DFT results

When an unsupported ultrathin film of rutile-phase GeO2 (P42/mnm) consisting of 2 cation planes parallel to (100) (without adsorbed species) is calculated with r2SCAN+rVV10 (remark: not checked against measurements; the film left that phase as it relaxed, and what it became depends on the search), the half the slab's total excess 2D stress along the 2.88 Å lattice vector (tensile positive) is -2.99 N/m, the excess stress per surface transverse to the 2.88 Å cell edge (positive values tensile) is -1.19 N/m and the per-face excess shear stress magnitude along the 2.88 Å cell vector is 0.00 N/m.